{"compound": "monoclinic scandium aluminum gallium nitride (Sc₂AlGa₃N₆)", "space_group": "No. 12", "method": "PBE", "remark": "doubtful", "conduction-band effective mass [m0]": 0.63}
{"compound": "InGa2Al3AsP5", "space_group": "Cm", "method": "r2SCAN", "remark": "doubtful", "conduction-band effective mass [m0]": 0.25}
{"compound": "trigonal Zn₃CdCl₆Br₂", "space_group": "No. 156", "method": "PBE+D3", "conduction-band effective mass [m0]": 0.36}
{"compound": "rhombohedral Cu₃TaSe₃S", "space_group": "No. 160", "method": "r2SCAN", "conduction-band effective mass [m0]": 1.10}
{"compound": "GaS", "space_group": "P-6m2", "system": "sheet, 2 layers", "method": "PBE+D3(BJ)", "conduction-band effective mass [m0]": 0.49}
{"compound": "monoclinic arsenic triselenide", "space_group": "No. 12", "system": "freestanding sheet, 1-layer", "method": "LDA", "conduction-band effective mass [m0]": 0.12}
{"compound": "trigonal ordered GaTe₀.₅Se₀.₅", "space_group": "No. 156", "method": "PBE+D3(BJ)", "conduction-band effective mass [m0]": 0.08}
{"compound": "monoclinic silver aluminum indium telluride (Ag₂AlInTe₄)", "space_group": "No. 5", "method": "r2SCAN", "conduction-band effective mass [m0]": 0.11}
{"compound": "CsKTl2O2", "space_group": "P-1", "method": "PBEsol", "conduction-band effective mass [m0]": 0.42}
{"compound": "orthorhombic sodium lithium cadmium chloride (NaLi₅CdCl₈)", "space_group": "No. 71", "method": "PBE+D3(BJ)", "conduction-band effective mass [m0]": 0.50}
{"compound": "trigonal lanthanum aluminum gallium oxide (La₃AlGa₂O₉)", "space_group": "No. 164", "method": "PBE", "conduction-band effective mass [m0]": 0.63}
{"compound": "rhombohedral cadmium indium aluminum oxide (CdInAlO₄)", "space_group": "No. 160", "method": "PBEsol", "conduction-band effective mass [m0]": 0.21}